DFT results

According to PBEsol on rescaled r2SCAN geometries, a free-standing (001) slab, 2.98 nm thick, of orthorhombic titanium disilicide (space group Fddd) (a < b < c, 14 atomic layers thick, ordered F adlayer on the top surface at 5.1 atoms/nm²) (remark: this method missed its lab check on elements' work functions) has a WF (avg. of top and bottom faces) of 4.66 eV.
At the PBEsol on rescaled r2SCAN geometries level, a free-standing (112) slab, 1.41 nm thick, of tetragonal Al$_3$Hf (space group I4/mmm) (D0_22 structure, 6 atomic layers thick) (remark: this method missed its lab check on elements' work functions) shows a work function Φ of 4.03 eV.
According to rev-vdW-DF2, an adlayer of EtCp on Al-terminated Ni2Al3(10-11) (supercell area of 1.93 nm²) has a work function of the adsorbate-covered surface at 2.1 per nm² of 3.38 eV, a Bader net charge per adsorbed species (mean) at 2.1/nm² of -1.99 e, a work function of the adsorbate-covered surface at 2.6 per nm² of 3.53 eV, a Bader net charge per adsorbed species (mean) at 2.6/nm² of -1.27 e, a work function of the adsorbate-covered surface at 3.1 per nm² of 3.48 eV and a Bader net charge per adsorbed species (mean) at 3.1/nm² of -1.19 e.
At the RPBE on rescaled r2SCAN geometries level, a free-standing (110) slab, 1.17 nm thick, of cubic niobium (space group Im$\bar{3}$m) (5 layers of atoms, upper face decorated with ordered oxygen adatoms at an areal density of 6.4 nm⁻²) (remark: this method missed its lab check on elements' work functions) shows a WF (avg. of top and bottom faces) of 4.48 eV.
At the rev-vdW-DF2 level, C adlayer on the Ir(100) surface (supercell area of 1.19 nm²) shows a work function of the adsorbate-covered surface at 0.8 per nm² of 5.83 eV, a Bader net charge per adsorbed species (mean) at 0.8/nm² of -0.57 e, a work function of the adsorbate-covered surface at 3.4 per nm² of 5.90 eV, a Bader net charge per adsorbed species (mean) at 3.4/nm² of -0.58 e, a work function of the adsorbate-covered surface at 5.0 per nm² of 5.82 eV and a Bader net charge per adsorbed species (mean) at 5.0/nm² of -0.58 e.
According to RPBE on rescaled r2SCAN geometries, a free-standing (111) slab, 2.99 nm thick, of cubic hafnium nitride (space group Fm$\bar{3}$m) (23 atomic layers, symmetric Hf termination) (remark: this method missed its lab check on elements' work functions) has a work function Φ of 4.37 eV.
According to RPBE on rescaled r2SCAN geometries, a free-standing (110) slab, 2.96 nm thick, of cubic rhodium (space group Fm$\bar{3}$m) (22-layer slab) (remark: this method missed its lab check on elements' work functions) has a work function Φ of 4.42 eV.
At the RPBE//r2SCAN+rVV10 level, oxygen-modified NiSi(010) (initially bare, 10.6 adsorbed O/nm², Pnma indexing with b as the smallest lattice constant) (1.13 nm² supercell) (remark: a rebuilt layer, which a real surface needn't reach; the starting surface has a lower form) shows a WF of 5.66 eV and a Δφ vs. the unmodified surface of 1.12 eV.